DFT results

Formula & Symmetry & Functional & Calculated band gap Eg [eV] \\
\hline
rhombohedral CsRb(BH4)2 & R-3m & HSE06 & 6.9 \\